First-principles data

Formula; Case; Method; Remark; Energy of the transition state relative to the neutral dangling bond alone and NH3 in the gas [eV]; Energy of the final state relative to the neutral dangling bond alone and NH3 in the gas [eV]
interfacial Ge dangling bond (Si₂Ge back-bonds) at SiO2 on unstrained Si0.5Ge0.5(001); 0.9 Å into the Si0.5Ge0.5 from interface 1, total charge 0, reaction: Ge• + NH3 → Ge-NH2 + H; HSE06; "one path at one site in one model; the bonds that change differ from those named; the released atom ends up bonded, not free; not checked against measurements"; 1.15; 1.04